DFT results

Sn2O3 in R-3, sheet, 1 layer / HSE / calculated smallest valence-to-conduction band gap at the same k-point: 4.211 eV / harmonic mean of the directional hole effective masses: 1.169 m₀
B$_5$As$_3$Sb$_2$ in No. 5, (100)-oriented surface, film thickness 7.8 Å / HISS / calculated smallest valence-to-conduction band gap at the same k-point: 0.890 eV
HgAg$_2$GeS$_3$Se in No. 8, (010)-oriented surface, film thickness 15.9 Å / HISS+SOC / calculated smallest valence-to-conduction band gap at the same k-point: 2.107 eV
Sr2SeBr2 in R-3m / HSE12 / calculated smallest valence-to-conduction band gap at the same k-point: 4.997 eV